crystal, space group, experimental value, method, result
Hg-Zn compound HgZn₃, "Cmcm, orthorhombic", -, r²SCAN, density ρ 9.42 g/cm³; atomisation energy per atom 1.12 eV per atom; electronic DOS g(EF) 0.196 per eV per atom
LaNi₂RuB₂ (lanthanum nickel ruthenium boride), "Cmmm, orthorhombic", -, r²SCAN, density ρ 8.56 g/cm³; atomisation energy per atom 5.77 eV per atom; electronic DOS g(EF) 0.23 per eV per atom
Cs₄SnSiP₄, "C2, monoclinic", -, r²SCAN+rVV10, density ρ 3.44 g/cm³; decomposition energy (negative if stable) 170 meV/atom; atomisation energy per atom 2.98 eV per atom
CsRbGe₂Br₆, "R3, rhombohedral", -, r²SCAN, density ρ 3.84 g/cm³; decomposition energy (negative if stable) 8 meV/atom; atomisation energy per atom 2.93 eV per atom
KCuI₄ (potassium copper iodide), "Cm, monoclinic", -, r²SCAN+rVV10, density ρ 4.41 g/cm³; decomposition energy (negative if stable) 129 meV/atom; atomisation energy per atom 2.34 eV per atom; electronic DOS g(EF) 0.19 per eV per atom
Ba₂BN₂Cl, "R3̄m, rhombohedral", "Ba2BN2Cl (cubic): density = 4.44 g/cm³ (173 K, calculated from X-ray cell)", r²SCAN+rVV10, density ρ 4.03 g/cm³; decomposition energy (negative if stable) -11 meV/atom; atomisation energy per atom 5.33 eV per atom
LaCoC (lanthanum cobalt carbide), "P4₂/mmc, tetragonal", -, r²SCAN, density ρ 6.61 g/cm³; atomisation energy per atom 5.63 eV per atom; electronic DOS g(EF) 0.47 per eV per atom
BiBeO2F, P4mm, -, r²SCAN, density ρ 7.59 g/cm³; decomposition energy (negative if stable) 208 meV/atom; atomisation energy per atom 4.65 eV per atom
strontium aluminum niobate (Sr₂AlNbO₆), "Fm3̄m, cubic", -, r²SCAN+rVV10, density ρ 5.54 g/cm³; decomposition energy (negative if stable) -67 meV/atom; atomisation energy per atom 6.52 eV per atom
BaAgCoF₆ (barium silver cobalt fluoride), "I4̄, tetragonal", -, r²SCAN+U, density ρ 5.60 g/cm³; decomposition energy (negative if stable) 24 meV/atom
Ba-Sr compound BaSr₂, "Cmcm, orthorhombic", -, r²SCAN, density ρ 2.88 g/cm³
delafossite PdCrO₂, -, -, r²SCAN, density ρ 7.08 g/cm³; decomposition energy (negative if stable) -23 meV/atom; atomisation energy per atom 5.01 eV per atom; electronic DOS g(EF) 0.13 per eV per atom
Tm-Cd compound TmCd₃, "Cmcm, orthorhombic", -, r²SCAN, density ρ 9.28 g/cm³; decomposition energy (negative if stable) -28 meV/atom; electronic DOS g(EF) 0.39 per eV per atom
NaAuTe, P21/m, -, r²SCAN+rVV10, density ρ 6.78 g/cm³; decomposition energy (negative if stable) 33 meV/atom; atomisation energy per atom 3.03 eV per atom
BeZn2AsP, R3m, -, r²SCAN, density ρ 4.56 g/cm³; decomposition energy (negative if stable) 84 meV/atom; atomisation energy per atom 2.78 eV per atom; electronic DOS g(EF) 0.10 per eV per atom
ScTiO₃ (scandium titanium oxide), "Pnma, orthorhombic", -, r²SCAN+U, density ρ 4.38 g/cm³; decomposition energy (negative if stable) 50 meV/atom